Simulation summary

1. (100) Au2K2Cs surface in #36, thickness t = 7.7 Å: hybrid DFT (HSE06) (remark: doubtful: it includes the strain energy of another functional's geometry) surface energy 0.1 J/m2
2. Fe3Al2 in Fdd2, (100) surface, 4.3 Å film: DFT (PBEsol) (remark: doubtful: the cell's symmetry or starting geometry may have kept it from a lower structure) mean distance to the nearest neighbour 2.410 Å, distance between the film's outermost nuclei 2.941 Å, shortest distance between two atoms 2.318 Å